Calculations on cubic CdSe (110) on top of 2H-AgAlO2 (10-10) with r2SCAN+rVV10 with HSE06 band edges yield a hole barrier from CdSe into AgAlO2 of 0.83 eV and an electron barrier from AgAlO2 into CdSe of -0.65 eV.

Calculations on Cr (110)/Li2O (110) with r2SCAN+rVV10 yield an interface spacing of 2.10 Å.